Simulation summary

compound & system & theory & remark & lowest segregation energy, referenced to a substitutional site in bulk Rh (negative values favour segregation) [eV] \\
\hline
Cl segregant at the Σ11 (113)[1-10] STGB in fcc Rh & solute coverage of one atom per 0.84 nm² & PBEsol & the same calculation in r2SCAN missed its lab check & -0.80 \\